First-principles data

Crystal  Space group  Case  Method  Remark  E_form [eV/atom]
MgY2Ag  #99  -  AM05  doubtful: it includes the strain energy of another functional's geometry  -0.1
WHfSiGe3  C2  -  RPA@r2SCAN  -  -0.1
ordered TiSe1.2Te0.8  #164  -  rVV10  -  -0.9
MgPd6Ga  #123  -  vdW-DF2  -  -0.4
Ti2SnS6  #164  -  rev-vdW-DF2  -  -1.1
Mg4CoSTe4  #82  -  mBEEF  doubtful: it includes the strain energy of another functional's geometry  -0.9
VRh8  #139  -  DFT-LDA  doubtful: it includes the strain energy of another functional's geometry  -0.2
SrCuBi  #129  -  MS-B86bl  -  -0.5
Au6InGe  #139  -  DFT (PBEsol)  -  -0.1
NaBeBi  #129  -  HSE06 hybrid DFT  -  -0.1
NbZr3Se6Te2  #156  -  OFR2  doubtful: it includes the strain energy of another functional's geometry  -1.1
CdZn2SSe2  #44  -  MACE-MPA-0 (machine-learned potential)  -  -0.7
C5H9F4Hg2NO2  P1  -  DFT-LDA  doubtful: it includes the strain energy of another functional's geometry  -0.8
MnCo2Ni5  #65  -  DFT-LDA  doubtful: it includes the strain energy of another functional's geometry  0.0
Sc6FeZn5  #71  -  PET-OMat-S (machine-learned potential)  -  -0.3
Ag4AlSnSb2  #115  -  HSE06 hybrid DFT  doubtful: it includes the strain energy of another functional's geometry  0.1
MgCrF5  #15  -  DFT (PBEsol)  -  -3.0
KLiCd3O4  #8  -  SCAN+rVV10  doubtful: it includes the strain energy of another functional's geometry  -1.4
Sr3CoNbO7  #41  -  PBE+U  -  -2.9
BeCuGaSe3  #8  Cm order with 57% unlike pairs  DFT (PBEsol)  doubtful: it relaxed to a cell whose proportions differ from the given one's by over 8%  -0.5
ordered Cd0.25Zn0.75S0.75Se0.25  #156  -  DFT (PBEsol)  -  -0.7
PtCo7  #187  -  DFT (PBEsol)  -  0.0
HfPtS4  I41md  -  HSE06 hybrid DFT  doubtful: it includes the strain energy of another functional's geometry  -0.8
CaCoPd2Ga4  #166  -  SevenNet-0 (machine-learned potential)  -  -0.5